PBE0-D3(BJ)//ωB97X-D3(BJ) run on the gas-phase dissociative electron attachment e⁻ + MoHCl3 → MoHCl2⁻ + Cl (remark: not checked against measurements) finished: thermodynamic threshold (T = 0 K) = 1.48 eV